First-principles data

With r2SCAN+D4, we obtain for CaAgSCl in R3̄m, No. 166 an effective mass of electrons of 0.50 m₀.

With TASK, we obtain for Ag₂CdSnSe₂Te₂ in Fmm2, No. 42 an effective mass of electrons of 0.09 m₀.

With MS0, we obtain for Cs₂SrZnBr₆ in Fm3̄m, No. 225 an effective mass of electrons of 0.37 m₀.

With PBEsol+D3(BJ), we obtain for Mg2ZnCdS4 in I-4 an effective mass of electrons of 0.21 m₀.

With DFT-LDA, we obtain for RbLaSe₂ in R3̄m, No. 166 an effective mass of electrons of 0.59 m₀.

With optPBE-vdW, we obtain for MgCdZn₂Te₄ in Cm, No. 8 an effective mass of electrons of 0.09 m₀.

Calculations on Pb₄Se₂STe in Pm, No. 6 with DFT-LDA (remark: doubtful: it relaxed to a cell whose proportions differ from the given one's by over 8%) yield an effective mass of electrons of 0.41 m₀.

Calculations on CuAuZnSnSe₄ in I4̄, No. 82 with HSE yield an effective mass of electrons of 0.05 m₀.

Calculations on Cd4SnGeO8 in C2/m with GGA-PBEsol (remark: doubtful: the gap is so narrow that the bands may be inverted) yield an effective mass of electrons of 0.16 m₀.

With WC, we obtain for Ba₂AgP in R3m, No. 160 an effective mass of electrons of 0.38 m₀.

With mBJ, we obtain for HfPt₂O₆ in P3̄1m, No. 162 (remark: doubtful) an effective mass of electrons of 0.78 m₀.

With WC, we obtain for YLiS₂ in P2/m, No. 10 an effective mass of electrons of 0.68 m₀.

With vdW-DF-C09, we obtain for Rb₄H₂O₂BrCl in Pm, No. 6 an effective mass of electrons of 0.40 m₀.

Calculations on BaGaAs in P3m1, No. 156 with mTASK yield an effective mass of electrons of 0.32 m₀.

Calculations on BaH₂CdO₂Cl₂ in P3m1, No. 156 with rev-vdW-DF2 yield an effective mass of electrons of 0.44 m₀.

With TASK, we obtain for LaTaN₂O in Fmm2, No. 42 an effective mass of electrons of 0.41 m₀.

Calculations on MgCdSeS in I4₁md, No. 109 with N12-SX (remark: doubtful) yield an effective mass of electrons of 0.26 m₀.

With r²SCAN, we obtain for GePbS₄ in I4̄, No. 82 (remark: doubtful) an effective mass of electrons of 0.41 m₀.

With TASK, we obtain for KHgInBr₆ in P312, No. 149 an effective mass of electrons of 1.05 m₀.

Calculations on Hg₂Tl₄Cl₃F in C222, No. 21 with GGA-PBEsol (remark: doubtful) yield an effective mass of electrons of 0.33 m₀.

Calculations on KAlSi in P6̄m2, No. 187 with GAM yield an effective mass of electrons of 0.34 m₀.

Calculations on Cd2SnSe4 in I-42m with GGA-PBEsol yield an effective mass of electrons of 0.12 m₀.

With WC, we obtain for Ca2MgPAs in Cmc21 an effective mass of electrons of 0.33 m₀.

With DFT-LDA, we obtain for SrHfF₆ in Fm3̄m, No. 225 an effective mass of electrons of 0.65 m₀.

Calculations on BaMg₅P₄ in P3̄m1, No. 164 with r2SCAN+SOC yield an effective mass of electrons of 0.45 m₀.

Calculations on Mg2Hg2ZnSe5 in R3m with BLYP+D3 yield an effective mass of electrons of 0.06 m₀.

Calculations on BaSrBiSbO₆ in Cm, No. 8 with r²SCAN yield an effective mass of electrons of 0.39 m₀.

With DFT-LDA, we obtain for Na₂LiTlI₄ in Cmmm, No. 65 an effective mass of electrons of 0.34 m₀.

Calculations on Zn2Sb2O7 in C2/m with GGA-PBEsol yield an effective mass of electrons of 0.27 m₀.

Calculations on LiMgTlF₄ in I4mm, No. 107 with r²SCAN yield an effective mass of electrons of 0.59 m₀.

Calculations on Cs₃TlF₄ in R3m, No. 160 with PBEsol+D3(BJ) yield an effective mass of electrons of 0.61 m₀.

Calculations on SbTeSe in C2/m, No. 12 with r²SCAN (remark: doubtful: the gap is so narrow that the bands may be inverted) yield an effective mass of electrons of 0.20 m₀.